Calculated properties

B2 MnZn in Pm-3m / r²SCAN / number of 3d electrons per manganese atom in filled states: 5.7 / manganese 3d band centre (filled states only, Fermi level at zero): -3.43 eV / number of 3d electrons per zinc atom in filled states: 9.9 / zinc 3d band centre (filled states only, Fermi level at zero): -7.77 eV
NaNb10O18 in P2_1/c / r²SCAN / number of 4d electrons per niobium atom in filled states: 3.0 / centre of gravity of the occupied Nb 4d states with respect to the top of the valence band: -4.03 eV / number of 2p electrons per oxygen atom in filled states: 4.9 / centre of gravity of the occupied O 2p states with respect to the top of the valence band: -5.10 eV
CsRbHgCl4 in P2_1/m / r²SCAN+rVV10 / number of 3p electrons per chlorine atom in filled states: 5.7 / centre of gravity of the occupied Cl 3p states with respect to the top of the valence band: -1.28 eV
MgAu4ZnAl2 in R-3m / r²SCAN / number of 5d electrons per gold atom in filled states: 9.7 / gold 5d band centre (filled states only, Fermi level at zero): -5.63 eV / number of 3d electrons per zinc atom in filled states: 10 / zinc 3d band centre (filled states only, Fermi level at zero): -8.18 eV / number of 3p electrons per aluminum atom in filled states: 2.9 / aluminum 3p band centre (filled states only, Fermi level at zero): -4.37 eV
C2H6Cd in P21/c / r²SCAN+rVV10 / number of 4d electrons per cadmium atom in filled states: 9.9 / centre of gravity of the occupied Cd 4d states with respect to the top of the valence band: -7.04 eV / number of 2p electrons per carbon atom in filled states: 3.8 / centre of gravity of the occupied C 2p states with respect to the top of the valence band: -3.21 eV / number of 1s electrons per hydrogen atom in filled states: 0.7 / centre of gravity of the occupied H 1s states with respect to the top of the valence band: -5.62 eV
LaMn5P3 in Cmcm / r²SCAN / number of 3p electrons per phosphorus atom in filled states: 4.0 / phosphorus 3p band centre (filled states only, Fermi level at zero): -4.59 eV
K3Tl3PbO8 in R-3m / r²SCAN / number of 6s electrons per lead atom in filled states: 1.0 / centre of gravity of the occupied Pb 6s states with respect to the top of the valence band: -6.37 eV / number of 6p electrons per lead atom in filled states: 0.9 / centre of gravity of the occupied Pb 6p states with respect to the top of the valence band: -2.71 eV / number of 2p electrons per oxygen atom in filled states: 5.0 / centre of gravity of the occupied O 2p states with respect to the top of the valence band: -1.49 eV
alpha-cristobalite SiO2 / r²SCAN / number of 3p electrons per silicon atom in filled states: 0.9 / centre of gravity of the occupied Si 3p states with respect to the top of the valence band: -4.64 eV / number of 2p electrons per oxygen atom in filled states: 5.2 / centre of gravity of the occupied O 2p states with respect to the top of the valence band: -2.76 eV
ScInF4 in C2/c / r²SCAN / number of 3d electrons per scandium atom in filled states: 1.0 / centre of gravity of the occupied Sc 3d states with respect to the top of the valence band: -6.05 eV / number of 5s electrons per indium atom in filled states: 1.8 / centre of gravity of the occupied In 5s states with respect to the top of the valence band: -1.79 eV / number of 5p electrons per indium atom in filled states: 0.5 / centre of gravity of the occupied In 5p states with respect to the top of the valence band: -3.98 eV
ScRuSi in P-62m / r²SCAN / number of 3d electrons per scandium atom in filled states: 1.9 / scandium 3d band centre (filled states only, Fermi level at zero): -2.40 eV / number of 4d electrons per ruthenium atom in filled states: 7.4 / ruthenium 4d band centre (filled states only, Fermi level at zero): -2.68 eV / number of 3p electrons per silicon atom in filled states: 3.0 / silicon 3p band centre (filled states only, Fermi level at zero): -3.37 eV
TlCuScBr6 in C2 / r²SCAN+U+rVV10 / number of 6s electrons per thallium atom in filled states: 1.9 / centre of gravity of the occupied Tl 6s states with respect to the top of the valence band: -3.34 eV / number of 6p electrons per thallium atom in filled states: 0.8 / number of 3d electrons per copper atom in filled states: 9.5 / centre of gravity of the occupied Cu 3d states with respect to the top of the valence band: -3.41 eV / number of 3d electrons per scandium atom in filled states: 1.5
HfMn4Al in F-43m / r²SCAN / number of 5d electrons per hafnium atom in filled states: 3.3 / hafnium 5d band centre (filled states only, Fermi level at zero): -2.24 eV / number of 3d electrons per manganese atom in filled states: 5.8 / manganese 3d band centre (filled states only, Fermi level at zero): -2.29 eV / number of 3p electrons per aluminum atom in filled states: 2.6 / aluminum 3p band centre (filled states only, Fermi level at zero): -3.29 eV
SrCo2Si2 in Fddd / r²SCAN / number of 3d electrons per cobalt atom in filled states: 8.1 / cobalt 3d band centre (filled states only, Fermi level at zero): -2.04 eV / number of 3p electrons per silicon atom in filled states: 3.1 / silicon 3p band centre (filled states only, Fermi level at zero): -3.27 eV
C8H10N6O2 in P2_1/c / r²SCAN+rVV10 / number of 2p electrons per carbon atom in filled states: 2.6 / centre of gravity of the occupied C 2p states with respect to the top of the valence band: -5.73 eV / number of 1s electrons per hydrogen atom in filled states: 0.7 / centre of gravity of the occupied H 1s states with respect to the top of the valence band: -5.86 eV / number of 2p electrons per oxygen atom in filled states: 4.7 / centre of gravity of the occupied O 2p states with respect to the top of the valence band: -3.02 eV
Na(C2H5O2N)(NO3) in Cc / r²SCAN / number of 2p electrons per carbon atom in filled states: 2.3 / centre of gravity of the occupied C 2p states with respect to the top of the valence band: -5.49 eV / number of 2p electrons per oxygen atom in filled states: 4.6 / centre of gravity of the occupied O 2p states with respect to the top of the valence band: -2.97 eV / number of 2p electrons per nitrogen atom in filled states: 2.8 / centre of gravity of the occupied N 2p states with respect to the top of the valence band: -7.43 eV
Nd2PdGa12 in P4/nbm / r²SCAN / number of 4p electrons per gallium atom in filled states: 2.0 / gallium 4p band centre (filled states only, Fermi level at zero): -3.72 eV
Cs3EuSb2O6 in P-3m1 / r²SCAN / number of 5s electrons per antimony atom in filled states: 1.3 / centre of gravity of the occupied Sb 5s states with respect to the top of the valence band: -6.53 eV / number of 5p electrons per antimony atom in filled states: 1.8 / centre of gravity of the occupied Sb 5p states with respect to the top of the valence band: -2.99 eV / number of 2p electrons per oxygen atom in filled states: 5.0 / centre of gravity of the occupied O 2p states with respect to the top of the valence band: -2.00 eV
LiScMgPt in F-43m / r²SCAN / number of 3d electrons per scandium atom in filled states: 1.9 / scandium 3d band centre (filled states only, Fermi level at zero): -1.98 eV / number of 5d electrons per platinum atom in filled states: 9.2 / platinum 5d band centre (filled states only, Fermi level at zero): -3.60 eV
Nb4InC2As in P-6m2 / r²SCAN / number of 4d electrons per niobium atom in filled states: 4.1 / niobium 4d band centre (filled states only, Fermi level at zero): -3.39 eV / number of 5s electrons per indium atom in filled states: 1.1 / indium 5s band centre (filled states only, Fermi level at zero): -5.91 eV / number of 5p electrons per indium atom in filled states: 2.1 / indium 5p band centre (filled states only, Fermi level at zero): -3.11 eV
LiSr3BiO6 in C2/c / r²SCAN / number of 6s electrons per bismuth atom in filled states: 0.9 / centre of gravity of the occupied Bi 6s states with respect to the top of the valence band: -8.04 eV / number of 6p electrons per bismuth atom in filled states: 1.1 / centre of gravity of the occupied Bi 6p states with respect to the top of the valence band: -3.38 eV / number of 2p electrons per oxygen atom in filled states: 5.2 / centre of gravity of the occupied O 2p states with respect to the top of the valence band: -1.30 eV
YSc2Ru in P4/mmm / r²SCAN / number of 4d electrons per yttrium atom in filled states: 2.3 / yttrium 4d band centre (filled states only, Fermi level at zero): -0.98 eV / number of 3d electrons per scandium atom in filled states: 1.7 / scandium 3d band centre (filled states only, Fermi level at zero): -1.75 eV / number of 4d electrons per ruthenium atom in filled states: 7.5 / ruthenium 4d band centre (filled states only, Fermi level at zero): -2.22 eV
Y4RhSe3 in Cmmm / r²SCAN / number of 4d electrons per yttrium atom in filled states: 2.0 / yttrium 4d band centre (filled states only, Fermi level at zero): -3.07 eV / number of 4d electrons per rhodium atom in filled states: 8.4 / rhodium 4d band centre (filled states only, Fermi level at zero): -2.57 eV / number of 4p electrons per selenium atom in filled states: 4.7 / selenium 4p band centre (filled states only, Fermi level at zero): -4.66 eV
LiPa2Pt3 in C2/m / r²SCAN / number of 6d electrons per protactinium atom in filled states: 3.2 / protactinium 6d band centre (filled states only, Fermi level at zero): -3.35 eV / number of 5f electrons per protactinium atom in filled states: 1.6 / protactinium 5f band centre (filled states only, Fermi level at zero): -1.84 eV / number of 5d electrons per platinum atom in filled states: 8.7 / platinum 5d band centre (filled states only, Fermi level at zero): -4.19 eV
CsSrCrCl6 in P312 / r²SCAN+U+rVV10 / number of 5p electrons per cesium atom in filled states: 6.0 / centre of gravity of the occupied Cs 5p states with respect to the top of the valence band: -5.99 eV / number of 3d electrons per chromium atom in filled states: 4.4 / centre of gravity of the occupied Cr 3d states with respect to the top of the valence band: -1.72 eV / number of 3p electrons per chlorine atom in filled states: 5.6 / centre of gravity of the occupied Cl 3p states with respect to the top of the valence band: -1.30 eV